Calculated properties

Compound, Symmetry, System, measured, Theory, Result
CdN6, "C2, #5", "under uniaxial strain of +2.4% in the [100] direction, other dimensions fixed", -, vdW-DF-cx, calculated minimum vertical band gap 2.343 eV
B3 magnesium sulfide, -, -, "MgS (rock salt, Fm-3m): static permittivity = 11", r2SCAN, low-frequency dielectric constant 6.2